First-principles data

Formula  Symmetry  Case  Theory  Remark  Isotropic ²⁷Al hyperfine coupling a [MHz]  Axial ²⁷Al hyperfine coupling b (A∥ = a + 2b) [MHz]
α-aluminium oxide  -  N–Y defect pair (N_O–Y_Al), charge 0, spin 1/2, about C1 symmetry, nucleus: Al with 5 O at 1.86 to 2.00 Å and 1 N at 1.88 Å, 1.88 Å from the atom with the most spin  r2SCAN on HSE06 geometries  the isotropic part lacks core polarization  -31.0  0.49
wurtzite aluminum nitride  No. 186  Ga–vacancy defect pair (Ga_Al–V_N), charge +2, spin 1/2, about Cs symmetry, nucleus: Al with 4 N at 1.87 to 1.92 Å, 6.35 Å from the atom with the most spin, mean of 2 alike  PBEsol on HSE06 geometries  rough, as it's sensitive to the k-mesh; the isotropic part lacks core polarization  10.1  0.45